DFT results

* La4Ni3Ag (space group Pmm2): r²SCAN La 5d PDOS at E_F (states/eV/La atom) 0.95, La 4f PDOS at E_F (states/eV/La atom) 0.092, Ni 3d PDOS at E_F (states/eV/Ni atom) 0.35, Ag 4d PDOS at E_F (states/eV/Ag atom) 0.046